crystal  case  method  Wiberg bond index of the Ge–Si bond to the leaving group  IAO charge on the central Ge atom [e]  IAO atomic charge on the departing Si atom [e]  Wiberg bond index of the newly formed Ge–O bond
intermediate in the aqueous cleavage of the Ge-Si bond of GeHF2-SiH3 (a cluster model of SiGe) by water  3 further explicit waters, in pure water, associative path; at this point: adduct  ωB97M-V/SMD//B3LYP-D4  0.94  1.09  0.40  0.65